Within WC, CaNbSbO₆ (Cm) (remark: doubtful: it includes the strain energy of another functional's geometry) is found to have an energy of mixing from CaNb2O6 and CaSb2O6 in the C2/m structure of 21.35 meV/atom.